DFT results

formula, symmetry, case, theory, remark, result
K2BaMnV2O8, P-3m1, -, r2SCAN+U, the magnetic order is undecided, highest magnetic moment on any atom 4.23 μB; μ_0M 0.28 T; E(lowest non-FM order) − E(FM) 0.0 meV per magnetic atom
RbOCN (rubidium cyanate), "Ima2, #46", -, hybrid DFT (HSE06), -, calculated band gap 6.16 eV
GeS3Sc6(100), "P2_1/m, #11", -, DFT (r2SCAN), -, WF 2.88 eV
Zn8Ge8Sb15Te, C2, -, HSEsol, -, calculated band gap 0.00 eV
CsCl-type AlDy, -, -, DFT (r2SCAN), -, ΔE_f -0.45 eV/atom
Li2PRbSe4, "I-42m, #121", interstitial H atom, the study of a defect in DD-RSH-CAM (on r2SCAN+rVV10's structures), -, defect acceptor level above the VBM (DD-RSH-CAM) 2.33 eV; DD-RSH-CAM depth of the defect's deepest level from the nearer band edge 0.87 eV; interstitial H donor level below the CBM (DD-RSH-CAM) 0.87 eV
SiTe (silicon monotelluride), "Pnma, #62", -, r2SCAN+D4, -, "energy cost of exfoliation per unit area (ΔE_exf) 23.2 meV/Å²; isolated-layer ionization energy IE (work function if metallic) 3.704 eV; areal magnetization of an isolated monolayer 0 μB per nm²; calculated monolayer E_g,dir − E_g 0.05 eV; calculated band gap increase from bulk to freestanding monolayer 0.34 eV"
PbFCl-type strontium fluoride chloride(001), -, -, band alignment in G0W0 (on r2SCAN's bands), -, "IP (G0W0, most stable surface) 10.12 eV; one-shot GW electron affinity at the most stable facet 0.87 eV"
C5Hf4Ti, "I4/m, #87", -, DFT (r2SCAN), -, modulus of elasticity in shear 190 GPa; modulus of elasticity in tension 453 GPa
Cu4MgY, "F-43m, #216", -, DFT (r2SCAN), -, total magnetic moment per atom 0.00 μB/atom
As3Mg2PSn2(100), "C2, #5", -, the study of adsorption in HSE06+D4 (starting from r2SCAN+rVV10's structures), -, HSE06-D4 adsorption energy of CO -0.50 eV
O4PaPr(111), "I4_1/amd, #141", -, DFT (r2SCAN), -, surface energy σ 0.98 J/m2
BeP4Si2Zn, "I-4, #82", interstitial N atom, "r2SCAN, against HSE06's band edges", -, "donor CTL below the CB minimum 1.06 eV; defect acceptor level above the valence band edge 1.17 eV; min(E_T − E_V, E_C − E_T) for the deepest defect level 0.91 eV"
AgAsS, Pnma, (010) surface, r2SCAN+rVV10, -, WF 5.17 eV
Sc5Sn3, "P6_3/mcm, #193", -, r2SCAN+rVV10, -, total magnetic moment per atom 0.00 μB/atom
HfO5Sc2, "Cmc2_1, #36", -, DFT (r2SCAN), -, atomic volume 13.4 Å3/atom